DFT results

amorphous In-Ga-Zn-O (In:Ga:Zn = 2:3:1), O atom (neighbours Ga at 1.82 Å (which has 4 O), Ga at 1.86 Å (4 O), Zn at 1.91 Å (3 O); 3.62 Å from the defect) at an O vacancy (charge 0; the missing O was bonded to 2 Ga and 1 Zn; nearest metals Ga at 0.9 Å, Ga at 2.0 Å, Zn at 2.2 Å, Zn at 2.9 Å and Ga at 3.2 Å), convolved with a 1 eV broadening function, energies calibrated on the observed peak of ZnO by LAK with a full core hole on r²SCAN geometries (remark: not checked against measurements; a learned potential made the glass; includes a lasting rearrangement of the glass) -> O K-edge XAS peak cross-section (1st of 2 peaks) 1.22 Mb, O K-edge XAS intensity at the top of peak 2 of 2 (as a cross section) 0.40 Mb
amorphous In-Ga-Zn oxide (In:Ga:Zn = 3:1:1), mean spectrum of 8 random O atoms, defect-free, quenched sample 5, 1 eV broadening, energy scale calibrated to ZnO's measured peak by r²SCAN with half a core hole (remark: not checked against measurements; a learned potential made the glass) -> O K-edge XAS peak cross-section (1st of 2 peaks) 0.96 Mb, O K-edge XAS intensity at the top of peak 2 of 2 (as a cross section) 0.94 Mb
gallium zinc oxide (amorphous, 5 Ga per 1 Zn), O atom (neighbours Ga at 1.79 Å (which has 4 O), Ga at 1.81 Å (4 O)), no defects, quench #3, broadening = 1 eV, energy calibrated to expt. ZnO peak by r²SCAN with a full core hole (remark: not checked against measurements; a learned potential made the glass) -> O K-edge XAS peak cross-section (1st of 3 peaks) 1.18 Mb, O K-edge XAS intensity at the top of peak 2 of 3 (as a cross section) 0.67 Mb, O K-edge NEXAFS cross section at the 3rd of 3 maxima 0.40 Mb
amorphous Ga-Zn oxide (Ga:Zn = 1:1), O atom (neighbours Ga at 1.83 Å (which has 4 O), Ga at 1.83 Å (4 O), Zn at 1.99 Å (4 O)), defect-free, quenched sample 4, 1 eV broadening, energy scale calibrated to ZnO's measured peak by r²SCAN with a full core hole (remark: not checked against measurements; a learned potential made the glass) -> O K-edge XAS peak cross-section (1st of 3 peaks) 1.05 Mb, O K-edge XAS intensity at the top of peak 2 of 3 (as a cross section) 0.86 Mb, O K-edge NEXAFS cross section at the 3rd of 3 maxima 0.44 Mb
amorphous In-Ga-Zn-O (In:Ga:Zn = 2:1:3), O atom (neighbours Ga at 1.90 Å (which has 4 O), Zn at 2.00 Å (4 O), Zn at 2.08 Å (4 O), In at 2.45 Å (6 O), Zn at 2.50 Å (5 O)), no defects, quench #4, broadening = 1 eV, energy calibrated to expt. ZnO peak by r²SCAN with half a core hole (remark: not checked against measurements; a learned potential made the glass) -> O K-edge XAS peak cross-section (1st of 2 peaks) 1.53 Mb, O K-edge XAS intensity at the top of peak 2 of 2 (as a cross section) 1.16 Mb
amorphous In-Ga-Zn-O (In:Ga:Zn = 2:1:1), O atom (neighbours Ga at 1.88 Å (which has 4 O), Zn at 1.96 Å (4 O), In at 2.09 Å (4 O)), no defects, quench #5, broadening = 1 eV, energy calibrated to expt. ZnO peak by r²SCAN with half a core hole (remark: not checked against measurements; a learned potential made the glass) -> O K-edge XAS peak cross-section (1st of 3 peaks) 0.67 Mb, O K-edge XAS intensity at the top of peak 2 of 3 (as a cross section) 1.12 Mb, O K-edge NEXAFS cross section at the 3rd of 3 maxima 0.95 Mb
amorphous InGaZnO4 (cooled at 3 K/ps), O atom (of a hydroxyl; neighbours In at 2.14 Å (which has 5 O), In at 2.25 Å (5 O); H at 0.979 Å; 0.98 Å from the defect) at interstitial H (charge +1; as a hydroxyl; nearest metals In at 2.6 Å, In at 2.6 Å, In at 2.6 Å, Zn at 2.7 Å and Zn at 3.0 Å), 1 eV broadening, energy scale calibrated to ZnO's measured peak by LAK with a full core hole on r²SCAN geometries (remark: not checked against measurements; a learned potential made the glass) -> O K-edge XAS peak cross-section (1st of 3 peaks) 0.70 Mb, O K-edge XAS intensity at the top of peak 2 of 3 (as a cross section) 1.08 Mb, O K-edge NEXAFS cross section at the 3rd of 3 maxima 1.09 Mb
indium zinc oxide (amorphous, 5 In per 1 Zn), O atom (neighbours Zn at 1.92 Å (which has 4 O), In at 2.04 Å (4 O), In at 2.07 Å (5 O)), no defects, quench #4, broadening = 1 eV, energy calibrated to expt. ZnO peak by LAK with a full core hole on r²SCAN geometries (remark: not checked against measurements; a learned potential made the glass) -> O K-edge XAS peak cross-section (1st of 4 peaks) 1.05 Mb, O K-edge XAS intensity at the top of peak 2 of 4 (as a cross section) 0.57 Mb, O K-edge NEXAFS cross section at the 3rd of 4 maxima 0.61 Mb, cross section at the 4th of 4 maxima in the O K-edge XANES 0.45 Mb
amorphous In-Ga-Zn-O (In:Ga:Zn = 1:4:1), O atom (neighbours Ga at 1.86 Å (which has 4 O), Ga at 1.90 Å (4 O), Ga at 2.03 Å (5 O); 2.52 Å from the defect) at an O vacancy (charge +2; the missing O was bonded to 1 In and 2 Ga; nearest metals Ga at 2.6 Å, In at 2.6 Å, Ga at 2.8 Å, Ga at 3.0 Å and Ga at 3.2 Å), convolved with a 1 eV broadening function, energies calibrated on the observed peak of ZnO by r²SCAN with a full core hole (remark: not checked against measurements; a learned potential made the glass) -> O K-edge XAS peak cross-section (1st of 2 peaks) 1.13 Mb, O K-edge XAS intensity at the top of peak 2 of 2 (as a cross section) 0.83 Mb
amorphous In-Ga oxide (In:Ga = 1:2), O atom (neighbours Ga at 1.82 Å (which has 3 O), Ga at 1.89 Å (5 O), In at 2.10 Å (6 O); 2.7 Å from the defect) at an O vacancy (charge 0; the missing O was bonded to 3 Ga; nearest metals Ga at 1.4 Å, Ga at 1.6 Å, Ga at 2.3 Å, In at 3.2 Å and In at 3.7 Å), 1 eV broadening, energy scale calibrated to ZnO's measured peak by r²SCAN with half a core hole (remark: not checked against measurements; a learned potential made the glass; includes a lasting rearrangement of the glass) -> O K-edge XAS cross section at the maximum of the sole peak 1.25 Mb
indium gallium oxide (amorphous, 1 In per 1 Ga), O atom (neighbours Ga at 1.79 Å (which has 4 O), In at 2.11 Å (5 O), In at 2.12 Å (6 O)), no defects, quench #5, broadening = 1 eV, energy calibrated to expt. ZnO peak by r²SCAN with half a core hole (remark: not checked against measurements; a learned potential made the glass) -> O K-edge XAS peak cross-section (1st of 4 peaks) 1.15 Mb, O K-edge XAS intensity at the top of peak 2 of 4 (as a cross section) 0.80 Mb, O K-edge NEXAFS cross section at the 3rd of 4 maxima 0.85 Mb, cross section at the 4th of 4 maxima in the O K-edge XANES 0.72 Mb
amorphous Ga2O3 (a-Ga2O3), O atom (neighbours Ga at 1.85 Å (which has 4 O), Ga at 1.92 Å (5 O), Ga at 1.95 Å (5 O)), no defects, quench #8, broadening = 1 eV, energy calibrated to expt. ZnO peak by LAK with a full core hole on r²SCAN geometries (remark: not checked against measurements; a learned potential made the glass) -> O K-edge XAS peak cross-section (1st of 3 peaks) 1.20 Mb, O K-edge XAS intensity at the top of peak 2 of 3 (as a cross section) 0.63 Mb, O K-edge NEXAFS cross section at the 3rd of 3 maxima 0.65 Mb
amorphous In-Ga-Zn-O (In:Ga:Zn = 3:2:1), O atom (of a hydroxyl; neighbours Ga at 1.93 Å (which has 5 O), In at 2.23 Å (6 O); H at 0.987 Å; 0.99 Å from the defect) at interstitial H (charge +1; as a hydroxyl; nearest metals Ga at 2.4 Å, In at 2.6 Å, Ga at 2.7 Å, Ga at 3.1 Å and Ga at 3.2 Å), convolved with a 1 eV broadening function, energies calibrated on the observed peak of ZnO by r²SCAN with a full core hole (remark: not checked against measurements; a learned potential made the glass; includes a lasting rearrangement of the glass) -> O K-edge XAS peak cross-section (1st of 3 peaks) 1.07 Mb, O K-edge XAS intensity at the top of peak 2 of 3 (as a cross section) 1.29 Mb, O K-edge NEXAFS cross section at the 3rd of 3 maxima 0.39 Mb
amorphous In-Ga-Zn-O (In:Ga:Zn = 5:1:6), O atom (neighbours Ga at 1.82 Å (which has 5 O), Zn at 1.94 Å (4 O), In at 2.10 Å (6 O)), no defects, quench #6, broadening = 1 eV, energy calibrated to expt. ZnO peak by r²SCAN with a full core hole (remark: not checked against measurements; a learned potential made the glass) -> O K-edge XAS peak cross-section (1st of 2 peaks) 1.03 Mb, O K-edge XAS intensity at the top of peak 2 of 2 (as a cross section) 0.70 Mb
indium gallium oxide (amorphous, 1 In per 5 Ga), O atom (neighbours Ga at 1.83 Å (which has 4 O), Ga at 1.85 Å (4 O), Ga at 1.98 Å (5 O)), no defects, quench #1, broadening = 1 eV, energy calibrated to expt. ZnO peak by LAK with a full core hole on r²SCAN geometries (remark: not checked against measurements; a learned potential made the glass) -> O K-edge XAS cross section at the maximum of the sole peak 1.23 Mb
gallium zinc oxide (amorphous, 2 Ga per 1 Zn), O atom (of a hydroxyl; neighbours Ga at 1.88 Å (which has 4 O), Zn at 2.02 Å (4 O); H at 0.980 Å; 0.98 Å from the defect) at interstitial H (charge +1; as a hydroxyl; nearest metals Ga at 2.4 Å, Zn at 2.4 Å, Ga at 2.6 Å, Ga at 3.1 Å and Ga at 3.3 Å), convolved with a 1 eV broadening function, energies calibrated on the observed peak of ZnO by r²SCAN with half a core hole (remark: not checked against measurements; a learned potential made the glass) -> O K-edge XAS peak cross-section (1st of 2 peaks) 0.73 Mb, O K-edge XAS intensity at the top of peak 2 of 2 (as a cross section) 1.43 Mb
amorphous In-Ga oxide (In:Ga = 3:1), O atom (of a hydroxyl; neighbours In at 2.18 Å (which has 6 O), In at 2.20 Å (6 O), In at 2.24 Å (6 O); H at 1.022 Å; 1.02 Å from the defect) at interstitial H (charge +1; as a hydroxyl; nearest metals In at 2.4 Å, In at 2.4 Å, In at 2.8 Å, In at 2.9 Å and In at 2.9 Å), 1 eV broadening, energy scale calibrated to ZnO's measured peak by r²SCAN with half a core hole (remark: not checked against measurements; a learned potential made the glass) -> O K-edge XAS peak cross-section (1st of 2 peaks) 0.81 Mb, O K-edge XAS intensity at the top of peak 2 of 2 (as a cross section) 1.56 Mb
gallium zinc oxide (amorphous, 1 Ga per 5 Zn), O atom (neighbours Ga at 1.83 Å (which has 4 O), Zn at 1.92 Å (4 O), Zn at 2.03 Å (4 O), Zn at 2.14 Å (3 O); 2.46 Å from the defect) at an O vacancy (charge 0; the missing O was bonded to 1 Ga and 2 Zn; nearest metals Zn at 1.6 Å, Zn at 1.6 Å, Ga at 2.4 Å, Zn at 2.7 Å and Zn at 2.8 Å), convolved with a 1 eV broadening function, energies calibrated on the observed peak of ZnO by LAK with a full core hole on r²SCAN geometries (remark: not checked against measurements; a learned potential made the glass) -> O K-edge XAS cross section at the maximum of the sole peak 1.16 Mb
gallium zinc oxide (amorphous, 1 Ga per 2 Zn), O atom (neighbours Ga at 1.80 Å (which has 4 O), Zn at 1.88 Å (4 O), Zn at 1.93 Å (5 O)), no defects, quench #2, broadening = 1 eV, energy calibrated to expt. ZnO peak by r²SCAN with half a core hole (remark: not checked against measurements; a learned potential made the glass) -> O K-edge XAS cross section at the maximum of the sole peak 1.28 Mb
indium zinc oxide (amorphous, 1 In per 1 Zn), O atom (neighbours In at 2.08 Å (which has 5 O), In at 2.12 Å (6 O), In at 2.12 Å (6 O)), no defects, quench #5, broadening = 1 eV, energy calibrated to expt. ZnO peak by r²SCAN with a full core hole (remark: not checked against measurements; a learned potential made the glass) -> O K-edge XAS peak cross-section (1st of 2 peaks) 1.13 Mb, O K-edge XAS intensity at the top of peak 2 of 2 (as a cross section) 0.93 Mb
amorphous In-Ga-Zn-O (In:Ga:Zn = 4:2:3), O atom (of a hydroxyl; neighbours In at 2.15 Å (which has 5 O), In at 2.34 Å (6 O), In at 2.52 Å (5 O); H at 0.978 Å; 0.98 Å from the defect) at interstitial H (charge +1; as a hydroxyl; nearest metals In at 2.6 Å, In at 2.7 Å, In at 2.8 Å, In at 2.9 Å and Ga at 3.1 Å), convolved with a 1 eV broadening function, energies calibrated on the observed peak of ZnO by r²SCAN with half a core hole (remark: not checked against measurements; a learned potential made the glass) -> O K-edge XAS peak cross-section (1st of 3 peaks) 0.85 Mb, O K-edge XAS intensity at the top of peak 2 of 3 (as a cross section) 1.22 Mb, O K-edge NEXAFS cross section at the 3rd of 3 maxima 0.44 Mb
amorphous In-Ga-Zn oxide (In:Ga:Zn = 1:2:1), O atom (neighbours Ga at 1.85 Å (which has 4 O), Ga at 1.95 Å (4 O), Ga at 1.97 Å (4 O); 2.09 Å from the defect) at an O vacancy (charge +2; the missing O was bonded to 2 Ga and 1 Zn; nearest metals Ga at 1.9 Å, Zn at 2.3 Å, Ga at 2.6 Å, Zn at 3.2 Å and Zn at 3.2 Å), 1 eV broadening, energy scale calibrated to ZnO's measured peak by LAK with a full core hole on r²SCAN geometries (remark: not checked against measurements; a learned potential made the glass) -> O K-edge XAS peak cross-section (1st of 3 peaks) 1.14 Mb, O K-edge XAS intensity at the top of peak 2 of 3 (as a cross section) 0.79 Mb, O K-edge NEXAFS cross section at the 3rd of 3 maxima 0.58 Mb